DFT results

The (010) surface of InGaAl2P4 (Cm) (film thickness 5.9 Å) was studied in HSE06@PBE, where its electron affinity equals 4.76 eV.

Within GGA-PBEsol, the (100) surface of LiAgSe (P21) (film thickness 8.2 Å) is found to have an electron affinity of 3.45 eV.